Computed values

the study of adsorption in BEEF-vdW (on RPBE's structures) gives Ni3InN(11-22) (P6_3/mmc, No. 194) a σ_BEEF-vdW(ΔE_ads(H)) of 0.09 eV.

r2SCAN gives W17FeSi36 (P4/mmm, No. 123) a volume per atom of 13.4 Å^3/atom.

PBEsol gives Si4N5 (C2/m, No. 12) a shear elastic modulus of 98 GPa and an E of 251 GPa.

r2SCAN+rVV10 gives (H3O)6Sn2SbCl18·24H2O (P-1, No. 2) a D_calc of 1.98 g cm⁻³, a formation energy ΔE_cp relative to the most competing phases of 0 meV atom⁻¹ and a cohesive energy of 3.41 eV/atom.

HSE06, as a correction to r2SCAN+rVV10 predicts that a (100)-oriented surface of CsTaO3 (caesium tantalate) (Fd-3m, No. 227) has an IP (HSE06) of 6.86 eV and an EA (HSE06) of 2.27 eV.

r2SCAN+rVV10 gives Ba3B14 (P4/mmm, No. 123) an average surface energy of the equilibrium crystal shape of 0.82 J/m^2, a Wulff area fraction of the main facet family of 74 %, a flatness of the equilibrium crystal habit of 5.33, an elongation of the Wulff shape of 1 and a ΔE_f (5 nm particle) of -0.339 eV/atom.

r2SCAN gives Hf5BSb3(11-20) (P6_3/mcm, No. 193) a surface energy per unit area of 1.22 J/m^2.

r2SCAN gives Sm5Ag11In4 (I4/m, No. 87) a shear elastic modulus of 17 GPa and an E of 47 GPa.

r2SCAN+rVV10 gives AlSe (aluminum monoselenide) (R3m, No. 160) a shear elastic modulus of 19 GPa and an E of 47 GPa.

r2SCAN+rVV10 predicts that Li2CuSbSe4 (I-42m, No. 121) has a D_calc of 4.53 g cm⁻³, a formation energy ΔE_cp relative to the most competing phases of 36 meV atom⁻¹ and a cohesive energy of 3.25 eV/atom.

r2SCAN predicts that a (001)-oriented surface of Ba6Mo5O20(AsO4) (P-1, No. 2) (remark: on (001), nearest to O) has an activation energy for CH4 dissociation from the gas phase (this run's DFT functional) of 0.08 eV, a CH4 dissociation barrier relative to the adsorbed molecule at the DFT level used of 0.22 eV and a transition state energy E_TS of CH4 cleavage (this trial's XC functional) of 0.08 eV.

r2SCAN gives Hf2Zr6C7 (Fm-3m, No. 225) an average surface energy of the equilibrium crystal shape of 1.76 J/m^2, a Wulff area fraction of the main facet family of 100 %, a flatness of the equilibrium crystal habit of 1, an elongation of the Wulff shape of 1, a sphericity of the Wulff shape of 0.81 and a ΔE_f (5 nm particle) of -0.750 eV/atom.

r2SCAN predicts that NiGe2 (nickel digermanide) (Fm-3m, No. 225) has a bulk modulus B_0 of 122 GPa.

r2SCAN gives TaZnGa2(010) (Cmmm, No. 65) a surface energy per unit area of 1.41 J/m^2.

PBEsol gives TiSn4O6 (P-42_1c, No. 114) a bulk modulus B_0 of 28 GPa.

HSE06 gives 3C-silicon carbide (F-43m, No. 216) a theoretical bandgap of 2.23 eV. When it is measured, the band gap is 2.4 eV (3C, 300 K).

r2SCAN predicts that Pt4Si7 (P-43m, No. 215) has a D_calc of 8.78 g cm⁻³, a cohesive energy of 5.47 eV/atom and a density of states at the Fermi level of 0.272 per eV per atom.

r2SCAN+rVV10 gives GeNbVTe4 (P2_1, No. 4) a net magnetization of 0.00 μ_B/atom.

r2SCANh gives a neutral O vacancy in Na9Ag3BiNb3O16 (R3m, No. 160) a vacancy-induced change in total magnetic moment of 0.00 μ_B.

r2SCAN gives Rb2HfO2F2(001) (I4/mmm, No. 139) an ionization potential (IP) of 3.09 eV.

r2SCAN gives ThTiSi (I4/mmm, No. 139) a net magnetization of 0.00 μ_B/atom.

r2SCAN+rVV10 gives GeSiSe4 (P-42m, No. 111) an E_form of -0.35 eV/atom.

r2SCAN+U gives TlAl7Cr7SnSb8O48 (C2) an E_form of -2.17 eV/atom.

r2SCAN+rVV10 gives ZnGa2SnN4 (Pc, No. 7) a volume per atom of 12.3 Å^3/atom.